Crystal  Space group  Functional  Fixed-lattice zero-point renormalisation (ZPR) of the band gap [meV]  Vibrational correction to Eg at 300 K and fixed lattice constants [meV]
magnesium imide  P4/nmm  PBEsol's harmonic phonons  -371  -500